First-principles data

* trigonal PdNiAuIn2(11-20) surface in P3m1, 4.4 Å slab: HSE (remark: doubtful: it includes the strain energy of another functional's geometry) surface formation energy 0.9 J m⁻²
* trigonal SiBiTe3 in P-31m: LDA harmonic average of the effective mass of holes over crystal directions 0.284 mₑ
* tetragonal MgNi4P2 in P4_2/mnm, neutral P antisite on the Ni site (P_{Ni}), 28-atom simulation cell: r²SCAN density of states within about 0.4 eV of the Fermi energy 0.502 states/eV per atom
* Y3NiAl3Ge2 in P-62m, (10-10) surface, 6.0 Å film: optB86b-vdW work function Φ 3.5 eV
* monoclinic YTiSi2O7 in C2, neutral Ti self-interstitial (Ti_{i}), 33-atom simulation cell: r2SCAN0 net magnetic moment of the simulation cell (spin only) 5 μ_B
* tetragonal Cr2Ti2NbN5 in I4mm, neutral Cr monovacancy (V_{Cr}) (site 2 of 2), 50-atom simulation cell: HSE (remark: not the ground state) maximum spin magnetic moment on a single atom 2.593 μ_B
* tetragonal RbMgSb(1 0 0) surface in P4/nmm, 7.3 Å slab: HSE surface formation energy 0.4 J m⁻²
* tetragonal Pd8Au(1 0 0) surface in I4/mmm, 4.1 Å slab: r²SCAN density of states within about 0.2 eV of the Fermi energy 2.367 states/eV per atom
* monoclinic ordered PtS0.75Se1.25 in Pm: r²SCAN calculated minimum vertical band gap 0.602 eV
* rhombohedral Ta3W in R-3m: r²SCAN average volume per atom 17 A^3/atom
* monoclinic UPb2TeO8 in P2_1/c: TASK calculated bandgap energy 2.5 eV
* monoclinic Pb6SnSe4Te3 in Cm, neutral Se antisite on the Pb site (Se_{Pb}) (site 4 of 6), 42-atom simulation cell: r2SCAN+rVV10 net magnetic moment of the simulation cell (spin only) 2 μ_B, maximum spin magnetic moment on a single atom 0.542 μ_B